Simulation summary

When Ag_Hf in monoclinic hafnium oxide in P21/c, No. 14 (charge 0, spin 1/2, about C1 symmetry, nucleus: Hf with 7 O at 2.04 to 2.25 Å, 3.48 Å from the atom with the most spin) is calculated with r2SCAN on HSE06 geometries, the net spin on the atom (in its Voronoi cell) is -0.001 electrons.
When substitutional vanadium on the Si site in 4H-silicon carbide in P63mc, No. 186 (4H polytype, charge -1, spin 1, on the quasi-cubic site of Si, about C3v symmetry, nucleus: V with 4 C at 2.02 to 2.06 Å, part of the defect and with the most spin) is calculated with HSE06 hybrid DFT, the net spin on the atom (in its Voronoi cell) is 1.876 electrons, the net s spin on the atom (in its PAW sphere) is 0.016 electrons, the net p spin on the atom (in its PAW sphere) is 0.007 electrons and the net d spin on the atom (in its PAW sphere) is 1.812 electrons.